compound	space group	system	theory	density of states within about 0.2 eV of the Fermi level [states/eV per atom]
orthorhombic nickel disilicide (NiSi₂)	Pnnm	cell parameters taken from PtSi₂	r2SCAN	0.381